DFT results

gaseous Al(iPr)2⁻, singlet, anion of: diisopropylaluminium; ωB97X-D3(BJ); vibrational zero-point energy: 4.998 eV
gas-phase dissociative ionization e⁻ + PCl2(OiPr) → PCl(OiPr)⁺ + Cl + 2 e⁻; PBE0-D3(BJ)//ωB97X-D3(BJ) (remark: not checked against measurements); Eth (thermochemical, 0 K): 10.85 eV
cubic RuAl (Pm-3m, cubic), substitutional cobalt impurity at the ruthenium site; RPBE on r2SCAN geometries (remark: not checked against measurements); dissolution energy of Co with elemental bulk Co and Ru as reference states: 0.17 eV
Si(100)-(2×1), with one H on each dimer atom, reaction Si-H* + SiCl4 → Si-SiCl3* + HCl, 1.18 nm² cell; ωB97M-V//r2SCAN+rVV10 (remark: not checked against measurements; other bonds change too); ΔE, separated reactants → adsorbed products: 0.23 eV; E(separated products) − E(separated reactants): 0.41 eV; energy required to desorb the gaseous product: 0.18 eV
amorphous In-Ga-Zn oxide (In:Ga:Zn = 3:2:1), In atom (neighbours O at 2.15, 2.18, 2.24, 2.24, 2.24 and 2.27 Å; nearest metal Ga at 3.16 Å; 5.03 Å from the defect) at an O vacancy holding one H (charge 0; as H on metal; the missing O was bonded to 1 In, 2 Ga and 1 Zn; nearest metals In at 1.8 Å, Ga at 2.0 Å, Zn at 2.2 Å, Ga at 2.5 Å and Ga at 3.5 Å); LAK on r2SCAN geometries (remark: a learned potential made the glass; it may ionize in a larger cell; this form is never the stable one in HSE06); s-orbital spin population in the atom's PAW sphere: 0.002 electrons; on-site p spin magnetisation within the PAW radius: 0.002 electrons; d-projected spin population within the atomic PAW sphere: 0.001 electrons
extra Mg atom in FSG dielectric (SiOF) (7% F), EF = Eg/2 above the VBM; HSE06 on r2SCAN geometries (remark: not checked against measurements; the glass is a bond-switching model); lowest-energy charge state: 2 e
β-Si3N4(0001) slab capped with 6.0 NH2/nm² and 6.0 NH/nm², etch step (*N)SnF3 + HF(g) → *NH + SnF4(g) (HF breaking the last Sn-N back bond; once the site has reacted with 2 HF; Sn in place of the reacting Si atom; the site also has a dative bond to *NH; the site also has a dative bond to *NH2), computational cell spanning 1.50 nm² in the surface plane; r2SCAN+rVV10; ZPE correction to the activation energy from the adsorbed state: -0.05 eV; zero-point energy difference, transition state minus isolated reactants: 0.02 eV; ZPE(adsorbed reactant state) − ZPE(separated reactants): 0.08 eV; ZPE(separated products) − ZPE(separated reactants): 0.05 eV
cubic NiAl (Pm-3m, cubic), [1-11]-oriented step edge on the (110) face, stepped (3 2 -1) face without reconstruction, monolayer steps, 5.8 Å terrace width, 8-coordinate Al atom counting bonds up to 2.98 Å; GGA-PBEsol; outward relaxation perpendicular to the vicinal surface relative to the bulk-terminated position: -0.05 angstrom; average relative bond-length change Δd/d_bulk: -0.7 %
acid-mediated hydrolysis of the phosphorus–fluorine bond of the [PH(O)2–F]⁻ ion by H3O⁺ in aqueous medium, associative pathway, 3 additional explicit waters, etchant concentration 1 mol/L; ωB97M-V/SMD//B3LYP-D4 (remark: this method missed its lab check; the change with temperature is unreliable; probably too high, as the hydronium must stay beside the bond); Gibbs energy of activation at 80 °C taken as the largest increase from the reactants or any preceding minimum: 99.3 kJ mol⁻¹; log10 of the per-bond transition state theory rate in s⁻¹ at 80 °C in 1 M etchant: -1.8; Gibbs energy of activation at 160 °C taken as the largest increase from the reactants or any preceding minimum: 115.1 kJ mol⁻¹; log10 of the per-bond transition state theory rate in s⁻¹ at 160 °C in 1 M etchant: -0.9
dissociation of adsorbed Mo(NH2)Cl5 into adsorbed Mo(NH)Cl5 and H on Mo/N-terminated β-Mo2N(001); rev-vdW-DF2 (remark: this method missed its lab check); activation barrier relative to the adsorbed reactant: 1.32 eV
tetragonal Ti2N (P42/mnm, tetragonal), O bound to the Ti vacancy, O with 5 Ti and 2 N neighbors, incl. Ti vacancy formation, μ_O from H2O with H2 as product, μ_Ti from pure Ti; PBEsol on rescaled r2SCAN geometries (remark: not checked against measurements); E_sol (no ZPE): 2.04 eV; solution energy including r2SCAN zero-point energy: 1.82 eV
rutile TiO2 with 1 Ca for Ti and 2 F for O in 16 formula units, lowest arrangement found, stress-free, space group P1; DD-PBE0 on r2SCAN+rVV10 geometries (remark: not checked against measurements; the rutile cell can't hold a distortion that may lower it); calculated VBM–CBM gap: 3.25 eV
Ni3Al (Pm-3m), interstitial O, most stable site, O next to 4 Ni and 2 Al, O taken from H2O with release of H2; RPBE on rescaled r2SCAN geometries (remark: not checked against measurements; run without spin, though r2SCAN would give the crystal moments); E_sol (no ZPE): 2.39 eV; solution energy including r2SCAN zero-point energy: 2.18 eV
monoclinic ordered Sc0.125Al0.875N (Cm, monoclinic), substitutional tin impurity at the scandium site, chemically ordered alloy, growth conditions giving the lowest formation energy, Δμ(Sn) = 0 eV, Δμ(Sc) = -3.33 eV with respect to elemental Sn and Sc; r2SCAN with HSE06 band edges (remark: the host itself is unstable; the chemical potentials are unsure; not checked against measurements); ΔEf(q = +1) with the Fermi energy at the VBM: -2.22 eV; ΔEf(q = -1) with the Fermi energy at the VBM: 7.23 eV; ΔEf(q = -2) with the Fermi energy at the VBM: 13.01 eV; defect formation energy at mid-gap: 0.45 eV
bare Mo(110) as against amorphous SiO2 with 4.1 × 10¹⁴ OH/cm², initial uptake of diethylzinc after the inhibitor (dimethylamino)trimethylsilane (100 Pa; a layer with a one-molecule gap in each cell wherever it stays), p_precursor = 10 Pa; transition-state theory on optB88-vdW//r2SCAN+rVV10 (no better than guessing on published processes) (remark: r2SCAN+rVV10 missed its lab check on sticking probabilities; first steps on ideal surfaces, not a film's selectivity; one patch of a glass that a learned potential made; the slab has a lower form; this approach missed its lab check on selectivity; uptake on Mo(110) may be too high; uptake on SiO2 may be too high); decadic logarithm of the uptake rate ratio r(Mo(110))/r(SiO2) at 150 °C: 6.0; decadic logarithm of the uptake rate ratio r(Mo(110))/r(SiO2) at 250 °C: 5.8
gadolinium-doped tetragonal ZrO2 (space group P42/nmc) with Gd on 6.25% of its cation sites and compensating vacancies on 1.56% of its O sites, polar-phase (111) in-plane lattice, ε∥ = +1%, this phase in its lowest-energy epitaxial orientation, single quasirandom Zr30Gd2O63 supercell; LDA (remark: not checked against measurements); short lattice constant of the pseudocubic cell: 5.066 angstrom; intermediate axis length of the pseudocubic unit cell: 5.080 angstrom; max(apc, bpc, cpc): 5.148 angstrom